Simulation summary

When a free-standing 2D crystal of MoO2Cl2 is calculated with HLE16, the conduction band minimum below the vacuum level is 7.77 eV.